Computed values

PBEsol gives Al$_5$CuO$_8$ in F-43m, No. 216 an energy of formation of -2.71 eV/atom. MACE-MPA-0 (machine-learned potential) gives Cu$_2$Pd in C2/m, No. 12 (under uniaxial strain of +2.4% in the [100] direction, other dimensions fixed) a lowest optical phonon at the zone centre (negative if imaginary) of 93.80 cm⁻¹. r2SCAN+SOC gives PtGeS in P213 (remark: doubtful) a mean electron mass of 1.80 m_e. r2SCAN+SOC predicts that Sr4Cu2N in I4/mmm has a volume of 29.3 Å³/atom.